Computed values

Calculations on GaZn2Zr (I4/mmm) with PET-OMAD-S (machine-learned potential) yield an elastic stiffness c44 of 15.98 GPa, an isotropic Poisson ratio (VRH) of 0.373, a longitudinal sound velocity vl (polycrystalline) of 4.172 km s⁻¹, an aggregate shear-wave velocity VS of 1.877 km s⁻¹ and a Debye temperature derived from elastic moduli of 247.5 K.
Measurements on HfO2 (tetragonal, P42/nmc) find a density of 10.01 g/cm³ (theoretical density). Calculations on orthorhombic-II hafnium oxide with DFT-r2SCAN yield a unit-cell parameter a of 5.541 angstrom, a cell parameter along the b axis of 3.317 angstrom, a unit-cell parameter c of 6.468 angstrom, a D_calc of 11.76 g/cc, a nearest-neighbor distance averaged over all atoms of 2.138 angstrom and an average bond length from Hf to its 9 closest atoms of 2.263 angstrom.
With B1WC, we obtain for Bi2Li2PbSr (P-3m1) a strong-absorption onset (α = 10 μm⁻¹) of 1.126 eV, a R at 589 nm of 59.71 %, a refractive index at a wavelength of 589 nm of 4.899, an extinction coefficient at 589 nm of 3.720, a refractive index at a wavelength of 193 nm of 1.062 and an extinction coefficient at 193 nm of 1.918.
With DFT-r2SCAN, we obtain for MoTa7 (Cmmm) (-1.6% biaxial strain in the (010) plane) a lowest Γ-point phonon frequency excluding acoustic modes (imaginary reported as negative) of 96.45 cm-1.
Calculations on Cl2CuRb (P4/nmm) with DFT-r2SCAN yield a calculated energy gap of 1.98 eV.
Calculations on AgNi2Ta (P4/mmm) with RPA@r2SCAN yield a heat of formation of 0.01 eV atom⁻¹.
With HSE06+D3(BJ), we obtain for S3TaTeW (P3m1) (+3% uniaxial strain along [1-100], other dimensions held) a calculated energy gap of 0.00 eV.
With SCAN+rVV10, we obtain for Ba3SSe2 (Immm) an average volume per atom of 35.0 Å3/atom.